formula	symmetry	system	method	remark	result
borosilicate glass with an atomic ratio B:Si = 4:15 (modeled as Si$_{30}$B$_8$O$_{72}$)	-	reaction Si-O + HCl → Si-Cl + H-O of one molecule with one Si-O bond, single 1.62 Å bond picked for low TS energy, attacked Si 4-fold coordinated by O, leaving O 2-fold coordinated by Si, bond angle at that O 127°	r2SCAN+rVV10	not checked against measurements; the glass is a bond-switching model	energy of the molecule beside the bond before it reacts (relative to the free gas and the empty glass) -0.44 eV
amorphous In-Ga oxide (In:Ga = 1:2)	-	O atom (neighbours Ga at 1.85 Å (which has 4 O), Ga at 1.87 Å (4 O), In at 2.37 Å (5 O); 2.79 Å from the defect) at an O vacancy (charge +1; the missing O was bonded to 1 In and 2 Ga; nearest metals Ga at 1.6 Å, In at 1.8 Å, Ga at 2.6 Å, Ga at 3.3 Å and In at 3.4 Å)	HSE06 on r2SCAN geometries	a learned potential made the glass; this form is never the stable one in HSE06	net s spin on the atom (in its PAW sphere) 0.008 electrons; net p spin on the atom (in its PAW sphere) 0.046 electrons
interstitial O near the interface of SiO2 on the polar faces of Al0.25Ga0.75N	-	2.4 Å into the Al0.25Ga0.75N from interface 2, the N face, (000-1), of Al0.25Ga0.75N against SiO2, bonded to 2 Al + 2 Ga at charge +2, bonded to 2 Al + 1 Ga at charge -2	HSE06	one site in one model; a metastable level; includes a wider rearrangement of the stack; the defect moves or rebonds away from this site; its depth differs with its charge; this method missed its lab check	transition level above valence band of amorphous SiO2 (+1/0) 2.35 eV; transition level below conduction band of amorphous SiO2 (+1/0) 5.12 eV
a-In–Ga–Zn–O with cation ratio In:Ga:Zn = 1:2:1	-	Ga atom (bonded to 4 O at 1.82 to 1.88 Å), pristine, quenched model 6	LAK on r2SCAN geometries	such values missed their lab check; a learned potential made the glass	quadrupole coupling C_Q of ⁷¹Ga 14.0 MHz
the reaction AlH(CH3)2* → AlH(CH3)* + CH3* on Al-terminated θ-CuAl2(001) precovered with 6.8 I per nm²	-	1.46 nm² cell	rev-vdW-DF2	this method puts whole depositions too far uphill; the surface itself rearranges; an adsorbed state may be short-lived	reaction energy (each species adsorbed separately) 0.02 eV
interstitial C near the interface of nitrided SiO2 on 4H-SiC(11-20)	-	0.9 Å into the 4H-SiC from interface 2, bonded to 1 C + 2 Si at charge +2, bonded to 4 Si at charge -2	HSE06	one site in one model; the defect moves or rebonds away from this site; not converged with the cell's size; this method missed its lab check	transition level above valence band of 4H-SiC (0/-2) 2.24 eV; transition level below conduction band of 4H-SiC (0/-2) 0.90 eV; transition level above valence band of amorphous SiO2 (0/-2) 4.83 eV; transition level below conduction band of amorphous SiO2 (0/-2) 2.64 eV
pentatitanium trisilicide	P6$_3$/mcm, #193	nitrogen trapped by the silicon vacancy, N uptake from NH$_3$ with H$_2$ evolution, at a site bordered by 4 Ti, counting the cost of creating the vacancy by moving one Si to its elemental phase	RPBE on rescaled r2SCAN geometries	not checked against measurements; a site further from the vacancy may bind it more	solution energy (without zero-point energy) 2.35 eV; solution energy (with zero-point energy from r2SCAN) 1.90 eV
gaseous InMe2(CH2Ph)	-	name: (benzyl)dimethylindium	G0W0@ωB97X-D3(BJ)//ωB97X-D3(BJ)	-	binding energy of occupied level 1 (counted from the highest, with levels of like energy grouped) 7.8 eV
ZrO2	P42/nmc	Co on Zr's site	r²SCAN	this charge state isn't settled	Bader charge of the Co atom (defect charge -2) 1.38 e; Bader charge of the Co atom (defect charge -4) 0.51 e; Bader charge of the Co atom (defect charge -5) 0.17 e
short-circuited W(110)/ZrO$_2$(001)/W(110) capacitor with a polar Pca2_1 film	-	8 cation planes thick, bcc W strained to fit the film, abrupt single-domain model, polarization counted from cubic fluorite, with 1/2 H added for each outermost cation at its top interface, polarized toward the top interface	HSE06 band edges on the r2SCAN+rVV10 line-up	this method missed its lab check	electron barrier (interface that the polarization points away from) 1.98 eV; electron barrier (interface that the polarization points toward) 2.13 eV; hole barrier (interface that the polarization points away from) 3.57 eV; hole barrier (interface that the polarization points toward) 3.42 eV
F-terminated amorphous Al$_2$O$_3$ (7.2 F nm⁻²)	-	Si atom (in Cl2HSi; bonded to H and 2 Cl, and to O of the surface) of reacted SiHCl3 (split into Cl2HSi (on O) and Cl (on Al)), adsorbate coverage of 0.90 per nm²	PBEsol ΔSCF on r2SCAN+rVV10 geometries	not checked against measurements; one small patch, and a learned potential made the glass; the surface is metastable, as it has a lower form; other products may be lower	core-level Si 2p3/2 binding-energy shift (relative to Si bonded to H and 3 Cl in gaseous SiHCl3) -0.54 eV
Br-covered Rh(111) at a coverage of 1.3 Br atoms/nm², starting from the clean surface	-	0.75 nm² surface cell	rev-vdW-DF2//r2SCAN+rVV10	its electronic state is in doubt; r2SCAN+rVV10 missed its lab check on level shifts; r2SCAN+rVV10's magnetism here may be an artefact	work function 5.21 eV; change in work function from the unmodified surface -0.24 eV
Be_Pd in a-Pd$_{80}$Si$_{20}$	-	arithmetic mean over sites	RPBE on r2SCAN geometries	not checked against measurements; a learned potential made the glass; some hops differ from the host atom's; only 2 sites gave a value; sites were chosen for an easy hop of the host's atom	binding energy to a neighbouring Pd vacancy (positive if they attract) -0.15 eV
4H-silicon carbide	-	fluorine–magnesium defect pair (F$_{C}$–Mg$_{Si}$), 4H polytype, charge 0, spin 1/2, on the hexagonal site of C and the quasi-cubic site of Si, about C1 symmetry, nucleus: Si with 3 C at 1.85 to 1.86 Å, with the most spin	r2SCAN on HSE06 geometries	this charge is never the stable one; the isotropic part lacks core polarization	isotropic ²⁹Si hyperfine coupling a -366 MHz; axial ²⁹Si hyperfine coupling b (A∥ = a + 2b) -61.3 MHz
Ga$_2$O$_3$ in the amorphous phase	-	O atom (bonded to 3 Ga; 2.39 Å from the defect) at interstitial H (charge +1; as a hydroxyl; nearest metals Ga at 2.3 Å, Ga at 2.6 Å, Ga at 2.7 Å, Ga at 2.7 Å and Ga at 2.9 Å)	r²SCAN	not checked against measurements; a learned potential made the glass; without the cell's charged background, about 0.2 eV higher per unit of positive charge; with the core hole its sign may differ	initial-state O 1s binding-energy shift (relative to its element's mean in the defect-free film) -0.29 eV; initial-state O 1s binding-energy shift (relative to the same atom without the defect) 0.12 eV
diamond cubic Si	Fd-3m	Au on Si's site next to interstitial Li, charge +1, spin 3/2, about C3v symmetry, nucleus: Si with 4 Si at 2.35 to 2.36 Å, 5.86 Å from the atom with the most spin, mean of 3 alike	DD-PBE0 on HSE06 geometries	the ground state is unsure	net spin on the atom (in its Voronoi cell) 0.037 electrons